DFT results

HgMg4Se5 [R3m] by r2SCAN meta-GGA → bulk elastic modulus 50 GPa
CrPrTeO6 [P-31c] by r2SCAN+U → bulk elastic modulus 152 GPa
MgAgIn14 [P4/mmm] by r2SCAN meta-GGA → bulk elastic modulus 45 GPa
LiSc3Rh4 [R-3m] by r2SCAN meta-GGA → bulk elastic modulus 136 GPa
Pt3Mg2O8 [R-3m] by r2SCAN meta-GGA → bulk elastic modulus 145 GPa
CuSbAs2 [I-42d] by r2SCAN meta-GGA → bulk elastic modulus 67 GPa
TiTeSe [C2/m] by r2SCAN+D4 → bulk elastic modulus 29 GPa
CrTiC2 [P63/mmc] by DFT (PBEsol) → bulk elastic modulus 315 GPa
SnAl2Au2 [P63/mmc] by r2SCAN meta-GGA → bulk elastic modulus 104 GPa
CsCl-type AlIr by r2SCAN meta-GGA → bulk elastic modulus 252 GPa
La3Ga5SiO14 [P3] by r2SCAN meta-GGA → bulk elastic modulus 95 GPa
Tl2SnO3 [Pnma] by r2SCAN meta-GGA → bulk elastic modulus 45 GPa
Ho4AsS3 [Pm-3m] by r2SCAN meta-GGA → bulk elastic modulus 101 GPa
GaCa3N3 [C2/m] by r2SCAN meta-GGA → bulk elastic modulus 97 GPa
Sc5Ag3 [P4/mmm] by r2SCAN meta-GGA → bulk elastic modulus 76 GPa
ScFeLi2Si4O12 [C2] by r2SCAN+U → bulk elastic modulus 114 GPa
Y2Ge [P-62m] by r2SCAN+rVV10 → bulk elastic modulus 70 GPa
Y3Sc2Al3O12 [Ia-3d] by r2SCAN meta-GGA → bulk elastic modulus 171 GPa
NiScP [Pnma] by r2SCAN meta-GGA → bulk elastic modulus 158 GPa
VHfO4 [C2/m] by r2SCAN+U → bulk elastic modulus 152 GPa
InZnPS [R3m] by r2SCAN meta-GGA → bulk elastic modulus 69 GPa
Mo2Fe2MgO8Cl2 [C2/m] by r2SCAN+U → bulk elastic modulus 58 GPa
SnGa4Sb2Te [I-4] by r2SCAN meta-GGA → bulk elastic modulus 49 GPa
Pd2SbTe [P-6m2] by r2SCAN+rVV10 → bulk elastic modulus 115 GPa
La5NaTe8 [I-4] by r2SCAN meta-GGA → bulk elastic modulus 46 GPa
Ru2LuSi2 [I4/mmm] by r2SCAN meta-GGA → bulk elastic modulus 171 GPa
Mg5FeRh6 [Immm] by r2SCAN meta-GGA → bulk elastic modulus 138 GPa
AlTi2Ge3 [Amm2] by r2SCAN meta-GGA → bulk elastic modulus 120 GPa
Bi2GaBa [I4/mmm] by r2SCAN meta-GGA → bulk elastic modulus 29 GPa
CaAl12O19 [P63/mmc] by r2SCAN+rVV10 → bulk elastic modulus 222 GPa
NbTi2Si2 [P4/mbm] by r2SCAN meta-GGA → bulk elastic modulus 167 GPa
α-gallium(III) phosphate [P3121] by r2SCAN+rVV10 → bulk elastic modulus 45 GPa